{"compound": "R-3m RbLaSe2(0001) on F-43m ZnTe(111)B, fit 2", "method": "r²SCAN+rVV10", "work of separation W_sep [J m⁻²]": 0.731, "minimum atom–atom distance between film and substrate [Å]": 2.27, "interface dipole potential [eV]": -4.67}
{"compound": "tetragonal SrO₂(001)/tetragonal In₂S₃(001)", "method": "r²SCAN+rVV10", "work of separation W_sep [J m⁻²]": 0.416, "minimum atom–atom distance between film and substrate [Å]": 2.83, "interface dipole potential [eV]": -0.548}
{"compound": "hexagonal LiPd(101̄0)/cubic KMgH₃(110)", "method": "r²SCAN+rVV10", "remark": "this method failed a lab check: work of separation", "work of separation W_sep [J m⁻²]": 1.98}
{"compound": "cubic Al(111)/cubic LiGa(111)", "method": "r²SCAN+rVV10", "work of separation W_sep [J m⁻²]": 1.00, "minimum atom–atom distance between film and substrate [Å]": 2.63, "contact potential Vc [eV]": 1.02}
{"compound": "cubic TmTl(100)/monoclinic Al₂O₃(100)", "method": "r²SCAN+rVV10", "remark": "this method failed a lab check: work of separation", "work of separation W_sep [J m⁻²]": 1.18}
{"compound": "cubic BaF₂(111)/orthorhombic InS(010)", "method": "r²SCAN+rVV10", "work of separation W_sep [J m⁻²]": 0.610, "minimum atom–atom distance between film and substrate [Å]": 2.18, "interface dipole potential [eV]": -3.39}
{"compound": "cubic LiZnP(110)/rhombohedral Ga₇Te₁₀(011̄2)", "method": "r²SCAN+rVV10", "work of separation W_sep [J m⁻²]": 0.590, "minimum atom–atom distance between film and substrate [Å]": 2.38, "interface dipole potential [eV]": -1.23}
{"compound": "cubic LiF(100)/cubic BN(110)", "method": "r²SCAN+rVV10", "work of separation W_sep [J m⁻²]": 0.432, "minimum atom–atom distance between film and substrate [Å]": 1.50, "interface dipole potential [eV]": -1.40}
{"compound": "hexagonal YB₂(101̄1)/cubic LaCd(111)", "method": "r²SCAN+rVV10", "work of separation W_sep [J m⁻²]": 2.19, "minimum atom–atom distance between film and substrate [Å]": 2.45, "contact potential Vc [eV]": -0.262}
{"compound": "hexagonal Zr₂InN(0001)/cubic Ta(110)", "method": "r²SCAN+rVV10", "work of separation W_sep [J m⁻²]": 4.52, "minimum atom–atom distance between film and substrate [Å]": 2.80, "contact potential Vc [eV]": -0.410}
{"compound": "tetragonal BaZrN₂(001)/tetragonal BaTiO₃(100)", "method": "r²SCAN+rVV10", "work of separation W_sep [J m⁻²]": 3.08, "minimum atom–atom distance between film and substrate [Å]": 2.06, "interface dipole potential [eV]": -4.36}
{"compound": "orthorhombic Na₂PtO₂(001)/cubic Ge(110)", "method": "r²SCAN+rVV10", "work of separation W_sep [J m⁻²]": 0.502, "minimum atom–atom distance between film and substrate [Å]": 3.01, "interface dipole potential [eV]": -1.83}
{"compound": "orthorhombic HfSi(210)/orthorhombic ZrO₂(100)", "method": "r²SCAN+rVV10", "remark": "this method failed a lab check: work of separation", "work of separation W_sep [J m⁻²]": 1.87}
{"compound": "orthorhombic AlTaO₄(010)/tetragonal FeF₂(001)", "method": "r²SCAN+rVV10", "work of separation W_sep [J m⁻²]": 2.43, "minimum atom–atom distance between film and substrate [Å]": 1.92, "interface dipole potential [eV]": 0.904}
{"compound": "cubic LaMg₃(100)/cubic Cu(100), coincidence cell 2", "method": "r²SCAN+rVV10", "work of separation W_sep [J m⁻²]": 2.20, "minimum atom–atom distance between film and substrate [Å]": 2.61, "contact potential Vc [eV]": -1.47}
{"compound": "rhombohedral RbErO₂(101̄4)/orthorhombic CsPbBr₃(010)", "method": "r²SCAN+rVV10", "work of separation W_sep [J m⁻²]": 0.644, "minimum atom–atom distance between film and substrate [Å]": 2.23, "interface dipole potential [eV]": -1.85}
{"compound": "Pm-3n Mo3Ga(110) on P63/mmc Ru(10-11), fit 2", "method": "r²SCAN+rVV10", "work of separation W_sep [J m⁻²]": 5.05, "minimum atom–atom distance between film and substrate [Å]": 2.29, "contact potential Vc [eV]": -1.06}
{"compound": "cubic Li₃Sb(110)/tetragonal Si₃Ge(112) [diamond structure (110)]", "method": "r²SCAN+rVV10", "work of separation W_sep [J m⁻²]": 1.57, "minimum atom–atom distance between film and substrate [Å]": 2.54, "interface dipole potential [eV]": -1.04}
{"compound": "hexagonal LaGa₂(101̄1)/cubic Th(110)", "method": "r²SCAN+rVV10", "work of separation W_sep [J m⁻²]": 1.74, "minimum atom–atom distance between film and substrate [Å]": 2.98, "contact potential Vc [eV]": 0.512}
{"compound": "Immm Sr2PdO3(001) on P2/c GdTaO4(010)", "method": "r²SCAN+rVV10", "work of separation W_sep [J m⁻²]": 0.741, "minimum atom–atom distance between film and substrate [Å]": 2.56, "interface dipole potential [eV]": -0.752}
{"compound": "P-62m CaAgP(10-10) on P4mm BaTiO3(100)", "method": "r²SCAN+rVV10", "work of separation W_sep [J m⁻²]": 1.81, "minimum atom–atom distance between film and substrate [Å]": 2.29, "interface dipole potential [eV]": -1.61}
{"compound": "hexagonal Re(0001)/hexagonal Ti₅Si₃(0001)", "method": "r²SCAN+rVV10", "work of separation W_sep [J m⁻²]": 5.05, "minimum atom–atom distance between film and substrate [Å]": 2.51, "contact potential Vc [eV]": 0.522}
{"compound": "cubic ScSb(100)/cubic SrO(100)", "method": "r²SCAN+rVV10", "remark": "this method failed a lab check: work of separation", "work of separation W_sep [J m⁻²]": 0.737}
{"compound": "P63/mmc MoS2(0001) on Pm-3m SrTiO3(100)", "method": "r²SCAN+rVV10", "work of separation W_sep [J m⁻²]": 0.491, "minimum atom–atom distance between film and substrate [Å]": 2.83, "interface dipole potential [eV]": -0.170}
{"compound": "orthorhombic Ga(001)/orthorhombic BaTiO₃(010)", "method": "r²SCAN+rVV10", "remark": "this method failed a lab check: work of separation", "work of separation W_sep [J m⁻²]": 0.796}
{"compound": "I41/amd CaCrO4(110) on Pmn21 Cu2HgSiS4(110)", "method": "r²SCAN+rVV10", "work of separation W_sep [J m⁻²]": 0.440, "minimum atom–atom distance between film and substrate [Å]": 2.05, "interface dipole potential [eV]": 0.251}
{"compound": "cubic Mg₂Sn(110)/tetragonal AlInP₂(100) [zincblende (110)]", "method": "r²SCAN+rVV10", "work of separation W_sep [J m⁻²]": 1.01, "minimum atom–atom distance between film and substrate [Å]": 2.56, "interface dipole potential [eV]": -0.408}
{"compound": "orthorhombic AlTaO₄(010)/tetragonal Ca₄As₂O(001)", "method": "r²SCAN+rVV10", "work of separation W_sep [J m⁻²]": 1.81, "minimum atom–atom distance between film and substrate [Å]": 2.35, "interface dipole potential [eV]": 0.782}
{"compound": "rhombohedral NaYS₂(0001)/hexagonal MoTe₂(0001)", "method": "r²SCAN+rVV10", "work of separation W_sep [J m⁻²]": 0.260, "minimum atom–atom distance between film and substrate [Å]": 3.03, "interface dipole potential [eV]": -0.561}
{"compound": "TiSi₂(010) [Cmcm]/cubic Ca₃BiN(100)", "method": "r²SCAN+rVV10", "remark": "this method failed a lab check: work of separation", "work of separation W_sep [J m⁻²]": 1.84}
{"compound": "Fm-3m YH2(111) on F-43m CdTe(111)B, fit 2", "method": "r²SCAN+rVV10", "remark": "this method failed a lab check: work of separation", "work of separation W_sep [J m⁻²]": 1.12}
{"compound": "R32 Ni3S2(10-11) on Ccce AuSn4(010), fit 2", "method": "r²SCAN+rVV10", "work of separation W_sep [J m⁻²]": 0.896, "minimum atom–atom distance between film and substrate [Å]": 2.57, "contact potential Vc [eV]": 0.335}